Simulation summary

With r²SCAN + a Boltzmann-Landauer line model, we obtain for a polycrystalline fluorite NiSi2 interconnect line with no liner (trench depth = 2 × width, 295 K, diffuse wall scattering, grains as long as the line is wide) (remark: not checked against measurements; some of the line model's inputs missed their lab checks; the grain boundaries' resistance may not be converged) a total resistivity at 8 nm trench width of 74.1 μΩ-cm, a total resistivity at 10 nm trench width of 61.5 μΩ-cm, a total resistivity at 15 nm trench width of 44.8 μΩ-cm, a total resistivity at 20 nm trench width of 36.4 μΩ-cm and a total resistivity at 50 nm trench width of 21.3 μΩ-cm.
Calculations on a supported W cluster of 3 atoms on α-SiO2(101) (cristobalite) with 4.9 single SiOH/nm² (most stable configuration found, no reaction with the surface) with r²SCAN+rVV10 (remark: this method missed its lab check; rests on an intact structure that is metastable against reacting with the surface) yield an average adatom–adatom binding energy per atom of the cluster, isolated-adatom reference (positive = attractive) of 3.07 eV, an E_f/atom, referenced to the bulk metal of 5.05 eV and a binding energy per atom relative to free atoms (positive = bound) of 3.31 eV.